First-principles data

Calculations on the (Ge_{Al} + Ca_{Al}) complex in alpha-Al2O3 (R-3c) (in its lowest form at each charge) with DD-r2SCAN (remark: not checked against measurements) yield a lowest principal elastic dipole moment at charge 0 (positive sign: defect expands the lattice) of 15.4 eV, a second-largest principal component of the elastic dipole tensor for charge state 0 (positive if the defect expands the lattice) of 25.3 eV and a highest principal component of the elastic dipole tensor, P_max (charge state 0, positive for expansion of the host) of 25.3 eV.

Calculations on Bi_{Nb} in ferroelectric LiNbO3 with DD-RSH-CAM (remark: spin-orbit coupling matters here, and is left out; the carriers may be the host's own; a charge may not be stable) yield a (+4/0) transition level above the valence band of 1.91 eV and a (+4/0) transition level below the conduction band of 4.28 eV.

Calculations on an Pb atom dissolved interstitially in amorphous Si3N4 (charge +1, Fermi level at mid-gap, mean over cells' lowest sites) with DD-PBE0 on r2SCAN geometries (remark: not checked against measurements; a learned potential made the glass; the guest binds to a flaw of the glass in some cells; charge or spin leaves the guest in some cells) yield a formation energy with μ_Pb set to the energy of an isolated Pb atom of -0.13 eV.

Calculations on the reaction HBr* → Br* + H* on Al/Sc-terminated Al3Sc(111) precovered with 8.6 Br per nm² (1.16 nm² cell) with r2SCAN+rVV10//rev-vdW-DF2 (remark: not checked against measurements) yield a reaction energy with each species adsorbed separately of -0.76 eV.

With HSE06 ΔSCF on r2SCAN geometries, we obtain for an O atom (neighbours Ga at 1.92 Å (which has 4 O), In at 2.21 Å (5 O), In at 2.32 Å (5 O), In at 2.48 Å (6 O); 3.15 Å from the defect) at an O vacancy holding one H (charge +1; as H on metal; the missing O was bonded to 2 In and 2 Ga; nearest metals Ga at 1.9 Å, In at 2.3 Å, Ga at 2.4 Å, In at 2.5 Å and Ga at 3.4 Å) in amorphous In-Ga oxide (In:Ga = 3:1) (remark: not checked against measurements; a learned potential made the glass; the structure isn't a minimum in HSE06; includes a lasting rearrangement of the glass; without the cell's charged background, about 0.2 eV higher per unit of positive charge) an O 1s chemical shift in binding energy, referenced to the average of all O sites in the defect-free film of 0.84 eV.

Calculations on Si substituting for Cu at the coincidence interface of Al-terminated θ-CuAl2(001) with Ta-terminated WC-type TaN(0001) (substituting on the most open Cu site, one solute atom per 1.08 nm², matched at 3:15 surface cells, rotated by 15°, TaN strained by 0.1% and -3.7%) with DFT (r2SCAN) (remark: not checked against measurements; an idealized interface, with no sites tried inside the TaN) yield a solute segregation energy, referenced to a substitutional site in bulk CuAl2 (negative values favour segregation) of -0.35 eV.

Calculations on the (Fe_{Ga} + Ca_{Ga}) complex in alpha-GaN (charge 0, spin 2, about Cs symmetry, nucleus: Ga with 4 N at 1.94 to 1.96 Å, 3.21 Å from the atom with the most spin, mean of 2 alike) with r2SCAN on HSE06 geometries (remark: the isotropic part lacks core polarization; in a test radical the isotropic part was over 25% off the all-electron value) yield an isotropic hyperfine parameter a(⁶⁹Ga) of 11.0 MHz and a b(⁶⁹Ga) (axial hf term, A∥ = a + 2b) of 1.59 MHz.

With HSE06 ΔSCF on r2SCAN geometries, we obtain for the (Si_{B} + Be_{B}) complex in cubic BAs (charge 0, atom: Si with 4 As at 2.26 to 2.29 Å, part of the defect) (remark: such values missed their lab check; one k-point can split like atoms by about 0.3 eV; the frozen core may make Si's shifts 10 to 20% too large) a Si 2p binding energy minus that of silicon substituting for boron in charge state +1 of -0.43 eV.

Calculations on a (V_O + 2H) defect near the interface of Si4O5N2 with the Si(001) substrate (0.6 Å into the Si from interface 2) with HISS (remark: one site in one model; a nearby site is lower; a lower state of another sort isn't counted; the same calculation in HSE06 missed its lab check) yield a trap energy E_T − E_V for the +2/0 transition, referenced to the Si valence band of 0.00 eV.

With DFT (r2SCAN), we obtain for a Ga atom (bonded to 4 O; to 5 O without the defect; 2.26 Å from the defect) at an O vacancy (charge +2; the missing O was bonded to 3 In and 1 Ga; nearest metals Ga at 2.3 Å, In at 2.3 Å, In at 2.4 Å, In at 2.7 Å and Ga at 2.9 Å) in amorphous In-Ga mixed oxide with a molar In-to-Ga ratio of 1:2 (remark: not checked against measurements; a learned potential made the glass; without the cell's charged background, about 0.2 eV higher per unit of positive charge; with the core hole its sign may differ) a Ga 1s XPS binding energy shift (initial-state approximation) referenced to the mean of all Ga sites in the defect-free film of 0.27 eV and a Ga 1s binding energy shift in the initial-state approximation, relative to the same atom without the defect of -0.07 eV.

Calculations on an interstitial Fe atom in amorphous hydrogenated silicon carbonitride, a-SiCN:H, containing 39 at.% H (charge 0, mean over cells' lowest sites) with DFT (r2SCAN) (remark: the glass is a bond-switching model) yield an electrons lost by Fe according to Bader charge analysis of 1.08 e and a spin moment of the whole cell (N↑ − N↓) of 4 μB.

Calculations on the band of the bend of OH bonded to Si (mixed with the Si-O stretch of OH bonded to Si; motion of the slab's own bonds; the lower in wavenumber of 2 such; 3 modes per cell) at the reacting site after the step O-HfCl3* + glycol → O-HfCl2(OCH2CH2OH)* + HCl (earlier: HfCl4 binds at O-H and loses Cl as HCl) on hydroxylated α-cristobalite SiO2(101) (single silanols, 4.9 OH/nm²) (1.6 nm² cell) with r2SCAN+rVV10 (remark: such values missed their lab check in r2SCAN+rVV10; the product may have lower forms) yield an intensity-weighted average harmonic wavenumber of 869 cm⁻¹.

Calculations on the close-packed A-type step (square microfacet) on the Ti-terminated (111) surface of TiN (Fm-3m) (unreconstructed, one layer high, from the vicinal (113) surface with terraces 4.3 Å wide, second lowest-energy edge termination in PBEsol at midway chemical potentials, whose least coordinated atom is Ti with 3 neighbours, with 0.33 more N atoms per period than the crystal and its terraces would have) with r2SCAN+rVV10 on rescaled PBEsol geometries (remark: this method missed its lab check; run without spin, though a magnetic state lies lower; the unreconstructed terrace may be unstable against steps) yield a step-edge formation energy per repeat (Δμ at the centre of the window between the elemental limits) of -417 meV, a step formation energy β per unit length (chemical potentials halfway between the elemental limits) of -139.4 meV/Å, a ledge energy per edge period in equilibrium with a pure titanium reservoir of 264 meV and a ledge energy per edge period in equilibrium with a pure nitrogen reservoir of -1099 meV.

With DFT (r2SCAN), we obtain for Pd_{i} in YAl3N4 (Cm) (an ordered alloy) (remark: this charge state isn't settled) a nearest-neighbour Pd–N distance, charge state +3 of 2.20 angstrom, a nearest-neighbour Pd–N distance, charge state +2 of 2.19 angstrom, a nearest-neighbour Pd–N distance, charge state +1 of 2.04 angstrom, a nearest-neighbour Pd–N distance, charge state 0 of 1.98 angstrom and a nearest-neighbour Pd–N distance, charge state -1 of 2.35 angstrom.

With rev-vdW-DF2, we obtain for the reaction H2* → 2 H* on Al-terminated Al3Ta(110) precovered with 6.5 I per nm² (1.4 nm² cell) (remark: this method missed its lab check on clean surfaces' barriers; the layer has a lower arrangement that the search missed; the layer rearranges into a higher form than its reference, and a lower one may exist; the saddle is mainly another motion than the bond's breaking) an activation barrier relative to the adsorbed reactant of 0.82 eV and a transition-state energy referenced to the vapor-phase reactant of 0.76 eV.

Calculations on an O atom (bonded to 2 In, 1 Ga and 1 Zn; 3.98 Å from the defect) at an O vacancy (charge 0; the missing O was bonded to 2 In and 1 Zn; nearest metals In at 1.8 Å, Zn at 2.0 Å, In at 2.1 Å, In at 3.5 Å and Ga at 3.5 Å) in amorphous In-Ga-Zn oxide (In:Ga:Zn = 4:2:3) with DFT (r2SCAN) (remark: not checked against measurements; a learned potential made the glass; with the core hole its sign may differ) yield an O 1s XPS binding energy shift (initial-state approximation) referenced to the mean of all O sites in the defect-free film of 0.73 eV and an O 1s binding energy shift in the initial-state approximation, relative to the same atom without the defect of 0.01 eV.